## Ti3GaC (P4/mbm), (100) surface, 8.7 Å film
HISS results
remark: doubtful: it includes the strain energy of another functional's geometry
surface energy per unit area: 2.50 J/m²

## Rh<sub>2</sub>Ta (Cmmm), (010) face, 6.0 Å thick layer
PET-OMat-S (machine-learned potential) results
surface energy per unit area: 2.66 J/m²

## AlPt<sub>4</sub>Sc<sub>2</sub>Si (Amm2)
HSE06 results
calculated band gap: 0.00 eV

## Ni<sub>5</sub>Co (Cmmm), (100) face, 10.4 Å thick layer
optB88-vdW results
magnetization M: 0.84 μB/atom

## RhCo2Ni3Al6 (Amm2), neutral Co-on-Al antisite (next to 6 Al, 4 Co, 2 Ni and 2 Rh), 24-atom cell
r2SCAN results
spin polarization P close to the Fermi level: -11.72 %
net μ<sub>spin</sub> per cell: 6.845 Bohr magnetons
maximum spin magnetic moment on a single atom: 2.063 Bohr magnetons

## Ga<sub>3</sub>NP<sub>2</sub> (Imm2)
HSE06 results
formation enthalpy: -0.38 eV per atom

## Ag<sub>3</sub>CuPd<sub>6</sub>Sr<sub>2</sub> (P-6m2)
BEEF-vdW results
volume per atom: 20.4 Å^3/atom

## W<sub>2</sub>Nb<sub>2</sub>S<sub>5</sub>Se<sub>3</sub> (Pm), point defect Cl<sub>S</sub> (site 2 of 5), 1 of 10 replaced
r2SCAN+D3(BJ) results
cell length a: 5.723 Å
unit-cell parameter b: 3.293 Å
c: 12.50 Å
average bond length at the dopant site (3 nearest neighbors): 2.510 Å
volumetric strain based on volume per atom: -0.181 %